AlCd2AgS4 (I-42m, tetragonal)
functional: DFT (r2SCAN)
electronic permittivity by r2SCAN: 5.34

Mg2SbN3 (C2/c)
functional: DFT (r2SCAN)
electronic permittivity by r2SCAN: 6.48

W3TeF16 (P1, triclinic)
functional: DFT (r2SCAN)
electronic permittivity by r2SCAN: 2.70

Si12B13O24N13 (P-6)
functional: DFT (r2SCAN)
electronic permittivity by r2SCAN: 2.61